DFT results

Compound, Space group, System, Method, Remark, Result
CsGdMnSe3, Cmcm, "neutral Cs vacancy, 36-atom cell", DFT (r2SCAN), not the ground state, net spin moment of the cell 71 μB; largest spin moment on one atom 6.812 μB
orthorhombic NbCa2N3, "Cmc21, no. 36", "substitutional C impurity at the N site (C_N) (5-fold site), with 5.56% carbon", r²SCAN+D3(BJ)-ATM, -, net spin moment of the cell 1 μB; largest spin moment on one atom 0.472 μB
Mg2SiO4, P-3m1, "Bi substituting for Si, 1 in 6", DFT (PBEsol), -, net spin moment of the cell 1 μB; largest spin moment on one atom 0.264 μB
triclinic WBaN3, "P1, no. 1", "substitutional C impurity at the N site (C_N) (site 6 of 6), with 16.7% carbon", DFT (r2SCAN), -, net spin moment of the cell 1 μB; largest spin moment on one atom 0.122 μB
orthorhombic MnLiO2, "Fddd, no. 70", "substitutional Ag impurity at the Li site (Ag_Li), substitution level 1/8", DFT (r2SCAN), -, net spin moment of the cell 0.000 μB; largest spin moment on one atom 3.419 μB
akimotoite (MgSiO3), R-3, "Pt substituting for Mg, 1 in 8", PBEsol+SOC, -, "net spin moment of the cell 1.95 μB; largest spin moment on one atom 1.245 μB; largest orbital moment on one atom, in size 0.405 μB"
rhombohedral Ni3PtO6, "R3, no. 146", "neutral interstitial Cu atom (Cu_i), calculated in a cell of 40 atoms", EV93, "doubtful: the moment doesn't fit the electron count, so bands are partly filled on this k-mesh", net spin moment of the cell 1.792 μB; largest spin moment on one atom 1.432 μB
galena (PbS), -, "substitutional Ta impurity at the Pb site (Ta_Pb), substitution level 1/16", DFT (PBEsol), "doubtful: the moment doesn't fit the electron count, so bands are partly filled on this k-mesh", net spin moment of the cell 0.627 μB; largest spin moment on one atom 0.226 μB
monoclinic MoMgF5, "C2/c, no. 15", "substitutional Na impurity at the Mg site (Na_Mg), substitution level 1/4", DFT (r2SCAN), not the ground state, net spin moment of the cell 11 μB; largest spin moment on one atom 1.867 μB
TaMoSe2Te2, P3m1, "Br substituting for Te (site 1 of 4), 1 in 12", rVV10, doubtful, net spin moment of the cell 0.585 μB; largest spin moment on one atom 0.110 μB
β′-MoO3, P21/c, "Na substituting for Mo (6-fold site), 1 in 8", WC, -, net spin moment of the cell 5 μB; largest spin moment on one atom 1.381 μB
triclinic In2CuSe3Cl, "P1, no. 1", "neutral In monovacancy (V_In) (site 2 of 2), calculated in a cell of 35 atoms", DFT (PBEsol), -, net spin moment of the cell 1 μB; largest spin moment on one atom 0.237 μB
rhombohedral HfLa2SrO6, "R3, no. 146", "substitutional P impurity at the O site (P_O) (next to 1 Hf, 2 La and 1 Sr), substitution level 1/18", r²SCAN+D3(BJ)-ATM, -, net spin moment of the cell 1 μB; largest spin moment on one atom 0.583 μB
α-PbO2, "Pbcn, no. 60", "substitutional Ga impurity at the Pb site (Ga_Pb), substitution level 1/8", DFT-LDA, -, net spin moment of the cell 1.074 μB; largest spin moment on one atom 0.493 μB
rhombohedral AlCoIrTa, "R3m, no. 160", "neutral Co-on-Ir antisite defect (Co_Ir), calculated in a cell of 32 atoms", DFT (r2SCAN), -, net spin moment of the cell 0.000 μB; largest spin moment on one atom 1.654 μB
2H-ScCuO2, P63/mmc, "Re substituting for Sc, 25% Re", DFT (r2SCAN), -, net spin moment of the cell 2 μB; largest spin moment on one atom 1.865 μB
SnSb2Te4, R-3m, "Mo substituting for Sn, 1 in 4", vdW-DF2, "doubtful: the moment doesn't fit the electron count, so bands are partly filled on this k-mesh", net spin moment of the cell 2.357 μB; largest spin moment on one atom 1.920 μB
cubic TlAt, "Fm-3m, no. 225", "neutral Tl-on-At antisite defect (Tl_At), calculated in a cell of 32 atoms", HSE06+SOC, "doubtful: the moment doesn't fit the electron count, so bands are partly filled on this k-mesh", "net spin moment of the cell 1.444 μB; largest spin moment on one atom 0.198 μB; largest orbital moment on one atom, in size 0.107 μB"
trigonal Pt2SnZrS8, "P3m1, no. 156", "neutral interstitial Li atom (Li_i), calculated in a cell of 36 atoms", r²SCAN0, doubtful, net spin moment of the cell 0.500 μB; largest spin moment on one atom 0.135 μB
NaAgTl2F6, R3, "Si substituting for Tl (6-fold site), 1 in 6", MS0, -, net spin moment of the cell 1 μB; largest spin moment on one atom 0.395 μB
monoclinic Cd6Mg2S3Se5, "Cm, no. 8", "substitutional Au impurity at the Mg site (Au_Mg) (site 1 of 2), substitution level 1/4", DFT (r2SCAN), "doubtful: the moment doesn't fit the electron count, so bands are partly filled on this k-mesh", net spin moment of the cell 0.824 μB; largest spin moment on one atom 0.203 μB
triclinic Pt2V2S3Se5, "P1, no. 1", "substitutional Sb impurity at the vanadium site (Sb_V) (next to 3 S and 3 Se), substitution level 1/4", r²SCAN+rVV10, -, net spin moment of the cell 3.989 μB; largest spin moment on one atom 1.658 μB
1T-PtS2, "P-3m1, no. 164", "substitutional Ta impurity at the Pt site (Ta_Pt), substitution level 1/9", rev-vdW-DF2, "doubtful: the moment doesn't fit the electron count, so bands are partly filled on this k-mesh", net spin moment of the cell 0.627 μB; largest spin moment on one atom 0.153 μB
MgC2, P42/mnm, "Se substituting for C, 1 in 32", mBJ, -, net spin moment of the cell 2 μB; largest spin moment on one atom 0.700 μB
triclinic P2S7, "P-1, no. 2", "substitutional Cl impurity at the S site (Cl_S) (site 3 of 7), substitution level 1/28", rVV10, -, net spin moment of the cell 1 μB; largest spin moment on one atom 0.331 μB
monoclinic Ta2AlLaO8, "Cm, no. 8", "neutral Ta monovacancy (V_Ta) (site 1 of 2), calculated in a cell of 24 atoms", EV93, "doubtful: the moment doesn't fit the electron count, so bands are partly filled on this k-mesh", net spin moment of the cell 1.92 μB; largest spin moment on one atom 0.788 μB
zircon-type HfSiO4, -, "substitutional Ru impurity at the Si site (Ru_Si), substitution level 1/8", DFT (r2SCAN), doubtful: two programs disagree under PBEsol, net spin moment of the cell 2 μB; largest spin moment on one atom 1.058 μB
trigonal Al4P2AsSb, "P3m1, no. 156", "neutral Al monovacancy (V_Al) (next to 1 As and 3 Sb), calculated in a cell of 72 atoms", M11, doubtful, net spin moment of the cell 1 μB
rhombohedral GdRbO2, "R-3m, no. 166", "substitutional S impurity at the O site (S_O), substitution level 1/14", DFT (PBEsol), -, net spin moment of the cell 49 μB; largest spin moment on one atom 6.856 μB
monoclinic CuKH2, "C2/m, no. 12", "neutral Cu monovacancy (V_Cu), calculated in a cell of 32 atoms", DFT (PBEsol), doubtful, net spin moment of the cell 0.264 μB; largest spin moment on one atom 0.052 μB
Zn2SiO4 phase II, -, "substitutional Rh impurity at the Si site (Rh_Si), substitution level 1/6", r²SCAN-L, -, net spin moment of the cell 1 μB; largest spin moment on one atom 0.538 μB
orthorhombic Ga7P3As4, "Imm2, no. 44", "neutral As monovacancy (V_As) (site 1 of 4), calculated in a cell of 28 atoms", DFT (r2SCAN), doubtful, net spin moment of the cell 0.500 μB; largest spin moment on one atom 0.058 μB